First-principles data

PBE+D3(BJ) gives a sheet of PtSnS4 in P2/m (3 layers) a mean distance to the nearest neighbour of 2.430 Å, a height between the outermost atoms of 13.49 Å and a mean spacing of the layers of 5.338 Å.

GGA-PBEsol predicts that the neutral point defect V(Ta) in ordered TaAs0.5P0.5 in P-6m2 (36-atom cell, from the pure elements) has a formation energy of 4.29 eV.